Calculations on layered hexagonal (held flat) Al0.67Sc0.33N with La on 16.7% of the cation sites (clamped to the wurtzite phase's (0001) plane at +2% biaxial strain, one quasi-random Al24Sc16La8N48 cell) with HSE06 on r²SCAN+rVV10 geometries (remark: not checked against measurements) yield a top of the valence band relative to that in the wurtzite film after aligning at the anion sites of 0.60 eV and a conduction-band minimum (CBM) position vs. that of the WZ film, with energies lined up at the anions of -0.51 eV.